{"compound": "orthorhombic TiTaMo6", "space_group": "Amm2", "method": "DFT-r2SCAN", "ΔEf [eV atom⁻¹]": -0.12}